[DFT-HSE06] trigonal La9In3O2 (P-3m1, trigonal): density of states within about 0.4 eV of the Fermi energy = 0.674 states/eV per atom
[HSE12] cubic NbV2 (Fd-3m, cubic), Mo-on-Nb substitution (Mo_Nb), 1 in 8: density of states within about 0.4 eV of the Fermi energy = 0.880 states/eV per atom
[DFT-r2SCAN] tetragonal Fe2GaAl (P4/mmm, tetragonal): density of states within about 0.4 eV of the Fermi energy = 0.864 states/eV per atom, degree of spin polarisation around EF = -47.93 %, largest single-site spin moment (m_max) = 1.906 μB
[optB88-vdW] tetragonal MgAgZn2Se4 (I-42m, tetragonal), Cu-on-Zn substitution (Cu_Zn), 1 in 8: density of states within about 0.4 eV of the Fermi energy = 0.539 states/eV per atom